Computed values

1. HfZrO4 in Pc, C on O's site next to Sc on Hf's site, polar orthorhombic phase, Hf and Zr in alternate (001) planes, charge +2, spin 1/2, on the O site with 1 Hf and 2 Zr at a mean 2.11 Å, about C1 symmetry, nucleus: Zr with 6 O at 2.02 to 2.35 Å and 1 C at 2.22 Å, 2.22 Å from the atom with the most spin: r2SCAN on HSE06 geometries (remark: the isotropic part is numerically unsure by about 3 MHz; the isotropic part lacks core polarization; in a test radical the isotropic part was over 25% off the all-electron value) isotropic ⁹¹Zr hyperfine coupling a 1.16 MHz
2. monoclinic zirconium oxide, (Sc_Zr + V_O) complex, charge 0, spin 1/2, on the O site with 3 Zr at a mean 2.09 Å, about C1 symmetry, nucleus: Zr with 6 O at 2.04 to 2.26 Å, with the most spin: PBEsol on HSE06 geometries (remark: hardly checked against measurements for such a metal; much of the isotropic part may be the PAW potential's error; the isotropic part is numerically unsure by about 3 MHz; the orbital term is left out, and may be large; the isotropic part lacks core polarization) isotropic ⁹¹Zr hyperfine coupling a -87.6 MHz